Compound, Symmetry, Functional, Rms displacement along one axis at 0 K (Zr) [Å], Rms displacement along one axis at 0 K (Pb) [Å], Rms displacement along one axis at 0 K (O) [Å]
hexagonal Pb₃Zr₅O, P6₃/mcm, r2SCAN, 0.038, 0.030, 0.068